| crystal | symmetry | functional | remark | result |
|---|---|---|---|---|
| hexagonal SrMgGa4 | P-6m2 | HISS | - | bulk modulus 49 GPa |
| trigonal HgZn5S4Se2 | P3m1 | Stillinger-Weber (force field) | without LO-TO splitting | top optical phonon 456 cm⁻¹ |